Simulation summary

We ran r2SCAN on K6Na2OSe (Fm-3m) and found that its density is 1.48 g/cm³, its energy above competing phases is 155 meV/atom, its cohesive energy is 1.90 eV/atom and its states at Fermi level is 0.04 per eV per atom.

When Hg3(AsO4)I (P2_1, No. 4) is calculated with HSE06+D3, the volume is 17 Å³ per atom.

We ran PBEsol+U+V (U and V by linear response) on NaFe(TeO3)2 (P2_1/c, No. 14) (element: Fe) and found that its largest moment of an atom by PBEsol+U+V is 3.97 μB.

We ran r2SCAN+rVV10 on TaPO2N2 (Fdd2, No. 43) and found that its formation energy is -1.8 eV per atom.

When Sr2MnReO6 (C2/m, No. 12) is calculated with r2SCAN, the largest atomic moment is 3.64 μB, the magnetisation is 0.00 T, the size of the spin polarisation at Fermi level is 0.0 % and the lead of parallel spins over the best other order is -15 meV per magnetic atom. As measured, Sr2MnReO6 (double perovskite, P21/c) has a saturation moment per atom of 0.28 μB (4.2 K, at 5 T).

We ran r2SCAN on double perovskite Gd2MgTiO6 and found that its shear modulus is 95 GPa and its Young's modulus is 240 GPa.

When BiGaSe2 (R-3m, No. 166) is calculated with r2SCAN+rVV10, the formation energy is -0.3 eV per atom.

When Ba2(OH)4·3H2O (Pm) is calculated with r2SCAN+rVV10, the formation energy is -1.5 eV per atom.